Rb2CuAuCl2Br4 (I4/mmm), Se substituting for Br, 1 in 12 by DSH => computed gap between filled and empty levels 0.000 eV, net spin moment of the cell 1 μB, largest spin moment on one atom 0.822 μB
Pb5SnS6 (C2/m, monoclinic) by PBEsol => computed gap between filled and empty levels 0.016 eV
chalcopyrite copper indium sulfide, point defect Mo_Cu, x_Mo = 25% by r²SCAN+rVV10 => computed gap between filled and empty levels 0.000 eV
NbTe4 (niobium tetratelluride) (C2/c, monoclinic), point defect Co_Nb, 1/6 substitution by HSE03 (remark: doubtful: the moment doesn't fit the electron count, so bands are partly filled on this k-mesh) => computed gap between filled and empty levels 0.000 eV, net spin moment of the cell 2.998 μB, largest spin moment on one atom 2.281 μB
LiRuF6 (P312, trigonal), point defect V_F^{×}, 24 atoms per supercell by HSE06 => computed gap between filled and empty levels 1.588 eV, net spin moment of the cell 8 μB, largest spin moment on one atom 2.281 μB
ordered PbSe0.5Te0.5 (Pmmn, orthorhombic), point defect Pb_Te^{×}, 32 atoms per supercell by AM05 => computed gap between filled and empty levels 0.000 eV
InAlAsSb (R3m) by PBEsol => computed gap between filled and empty levels 0.035 eV
ilmenite-type ZnTiO3 (R-3), Ru substituting for Zn, 1 in 8 by r²SCAN+D3(BJ) => computed gap between filled and empty levels 1.162 eV
rhombohedral lanthanum gallate, point defect Er_La, 1/6 substitution by r²SCAN => computed gap between filled and empty levels 2.368 eV
InAl2NP2 (I-4m2, tetragonal), point defect C_N, 1/5 substitution by optB86b-vdW => computed gap between filled and empty levels 0.000 eV
CoAsO4 (Pnc2, orthorhombic), point defect Ni_Co, 1/4 substitution by DD-RSH-CAM => computed gap between filled and empty levels 2.029 eV, net spin moment of the cell 1 μB, largest spin moment on one atom 1.164 μB
Y3RuI3 (P2_1/m, monoclinic), point defect La_Y (12-fold site), 1/12 substitution by HSE06 => computed gap between filled and empty levels 0.000 eV